With Boltzmann equation in r²SCAN+rVV10, we obtain for RbSr10SnSb9 (Cc) a coherence fraction κ_C/(κ_P + κ_C) at 300 K in vdW-corrected r2SCAN of 41 % and a mean phonon Γ/ω (r2SCAN+vdW, 300 K) of 2.7 %.
With Boltzmann equation in r²SCAN+rVV10, we obtain for Ba₂ZnBi₂ (Ibam) a coherence fraction κ_C/(κ_P + κ_C) at 300 K in vdW-corrected r2SCAN of 6.00 %, a κ_L anisotropy (max/min) at 300 K from the r²SCAN phonon BTE of 1.44, a minimum over directions of the lattice thermal conductivity κ_l at 300 K from r2SCAN Boltzmann transport of 1.08 W/(m·K), a mean phonon Γ/ω (r2SCAN+vdW, 300 K) of 1.9 % and a BTE-calculated mean phonon thermal conductivity κ_ph at 300 K using the r²SCAN functional of 1.34 W/(m·K).
With Boltzmann equation in r²SCAN+rVV10, we obtain for Cs₂NaInBi₂ (Ibam) a coherence fraction κ_C/(κ_P + κ_C) at 300 K in vdW-corrected r2SCAN of 6.00 %, a κ_L anisotropy (max/min) at 300 K from the r²SCAN phonon BTE of 2.69, a minimum over directions of the lattice thermal conductivity κ_l at 300 K from r2SCAN Boltzmann transport of 0.51 W/(m·K), a mean phonon Γ/ω (r2SCAN+vdW, 300 K) of 2.0 % and a BTE-calculated mean phonon thermal conductivity κ_ph at 300 K using the r²SCAN functional of 0.94 W/(m·K).
With Boltzmann equation in r²SCAN+rVV10, we obtain for CsRbCdSiSe₄ (I222) a coherence fraction κ_C/(κ_P + κ_C) at 300 K in vdW-corrected r2SCAN of 15 %, a κ_L anisotropy (max/min) at 300 K from the r²SCAN phonon BTE of 2.64, a minimum over directions of the lattice thermal conductivity κ_l at 300 K from r2SCAN Boltzmann transport of 0.52 W/(m·K), a mean phonon Γ/ω (r2SCAN+vdW, 300 K) of 4.2 % and a BTE-calculated mean phonon thermal conductivity κ_ph at 300 K using the r²SCAN functional of 0.82 W/(m·K).
Calculations on Sr₄Dy₄AgCu₂AuTe₆Se₆ (Pm) with Boltzmann equation in r²SCAN+rVV10 yield a coherence fraction κ_C/(κ_P + κ_C) at 300 K in vdW-corrected r2SCAN of 35 %, a κ_L anisotropy (max/min) at 300 K from the r²SCAN phonon BTE of 2.09, a minimum over directions of the lattice thermal conductivity κ_l at 300 K from r2SCAN Boltzmann transport of 0.38 W/(m·K), a mean phonon Γ/ω (r2SCAN+vdW, 300 K) of 6.9 % and a BTE-calculated mean phonon thermal conductivity κ_ph at 300 K using the r²SCAN functional of 0.58 W/(m·K).
With Boltzmann equation in r²SCAN+rVV10, we obtain for Cs₂CdGeSe₄ (C2/c) a coherence fraction κ_C/(κ_P + κ_C) at 300 K in vdW-corrected r2SCAN of 40 %, a κ_L anisotropy (max/min) at 300 K from the r²SCAN phonon BTE of 1.35, a minimum over directions of the lattice thermal conductivity κ_l at 300 K from r2SCAN Boltzmann transport of 0.27 W/(m·K), a mean phonon Γ/ω (r2SCAN+vdW, 300 K) of 4.8 % and a BTE-calculated mean phonon thermal conductivity κ_ph at 300 K using the r²SCAN functional of 0.32 W/(m·K).
With Boltzmann equation in r²SCAN+rVV10, we obtain for RbK2InAs2 (Pbcm) a coherence fraction κ_C/(κ_P + κ_C) at 300 K in vdW-corrected r2SCAN of 20 %, a κ_L anisotropy (max/min) at 300 K from the r²SCAN phonon BTE of 1.58, a minimum over directions of the lattice thermal conductivity κ_l at 300 K from r2SCAN Boltzmann transport of 0.65 W/(m·K), a mean phonon Γ/ω (r2SCAN+vdW, 300 K) of 3.4 % and a BTE-calculated mean phonon thermal conductivity κ_ph at 300 K using the r²SCAN functional of 0.82 W/(m·K).
With Boltzmann equation in r²SCAN+rVV10, we obtain for Zn₂AsI (I-42d) a coherence fraction κ_C/(κ_P + κ_C) at 300 K in vdW-corrected r2SCAN of 13 %, a κ_L anisotropy (max/min) at 300 K from the r²SCAN phonon BTE of 1.19, a minimum over directions of the lattice thermal conductivity κ_l at 300 K from r2SCAN Boltzmann transport of 1.17 W/(m·K), a mean phonon Γ/ω (r2SCAN+vdW, 300 K) of 4.5 % and a BTE-calculated mean phonon thermal conductivity κ_ph at 300 K using the r²SCAN functional of 1.24 W/(m·K).